Computed values

r²SCAN gives B migration by the interstitial mechanism in MoN [Pnma] (at rest B takes a site of N and pushes that atom out) (remark: not checked against measurements) a migration barrier for diffusion within the (100) plane (without zero-point energy) of 1.23 eV and a migration barrier for diffusion within the (100) plane (with zero-point energy) of 1.20 eV.